First-principles data

At the HSE level, La2ScAlO6 [P21/c, no. 14] shows a volume per atom of 12 Å³ per atom.